| Compound | System | Theory | Remark | Free-surface segregation energy from a substitutional site in bulk Ru (negative if bound) (solute on the TaN fracture surface) [eV] |
|---|---|---|---|---|
| Ti at the Ru(0001)/Ta-terminated WC-type TaN(0001) coincidence interface | one impurity atom per 1.01 nm², near-coincidence match of 16:13 surface cells, in-plane rotation 13.9°, misfit accommodated by straining TaN 2.2% and 2.2% | r2SCAN | not checked against measurements; an idealized interface, with no sites tried inside the TaN; the host has moments that may be an artifact; the conductor would break within itself first | 0.61 |